At the MACE-MPA-0 (machine-learned potential) level, a Rb4OBr2(001) slab in I4/mmm (8.5 Å slab) shows a surface energy per unit area of 0.12 J m⁻².
According to rMS-RPBEl, a 2D slab of Sb4S3Te3 in P2/m (N = 3 layers) (remark: doubtful: the gap is so narrow that the bands may be crossed or inverted) has a theoretical minimum direct energy gap of 0.219 eV.